Calculated properties

[HSE06-D3(BJ)//r2SCAN+rVV10] amorphous SiO2 with 4.1 OH per nm², reaction Si(nBu)(OH)3 → C4H11O3Si* + H* (by O-H scission, opening one of the surface's Si-O bonds; Si(nBu)(OH)3 = butyltrihydroxysilane), 1.45 nm² cell (remark: not checked against measurements; one patch of a glass that a learned potential made; the slab has a lower form): annealed-surface reaction energy, separated reactants to adsorbed products = -1.81 eV
[r2SCAN+rVV10//rev-vdW-DF2] the reaction CH2C* → CHC* + H* on Al-terminated Al3Ta(110) (remark: not checked against measurements): surface reaction energy ΔE, each adsorbate in its own cell = 0.82 eV
[RPBE//rev-vdW-DF2] the reaction SiF(CH3)2* → Si(CH3)2* + F* on Ir(111) (remark: not checked against measurements): surface reaction energy ΔE, each adsorbate in its own cell = 1.05 eV
[RPBE//rev-vdW-DF2] transfer of one O atom from adsorbed cyclo[CH(O)CHCHCHCHCH] to the Ru(10-11) surface to leave adsorbed C6H6 (remark: not checked against measurements): surface reaction energy ΔE, each adsorbate in its own cell = -1.16 eV